DFT results

## diamond-cubic Ge, O_Ge, charge state -1, 1 unpaired electron, off-center O, resembling a vacancy-interstitial pair
PBEsol (partly with r²SCAN force constants) + T-matrix results
remark: not checked against measurements; leaves out scattering by the defect's spin or reorientation; from a small supercell, whose images affect the defect strongly; the host's gap nearly or wholly closes in this functional; rough, as an atom is too loosely held to be harmonic; the force constants are rough; sensitive to a small gap between the defect's levels
lowest phonon resonance frequency (sharp or broad resonance) in the scattering phase shifts: 1.3 THz

## 4H-SiC, O_C, polytype: 4H, site: C (hexagonal), charge: +2 e
r²SCAN + T-matrix results
remark: not checked against measurements; the defect's scattering is probably a little low; a charged defect's resonance can depend on the cell's size
lowest phonon resonance frequency (sharp or broad resonance) in the scattering phase shifts: 5.6 THz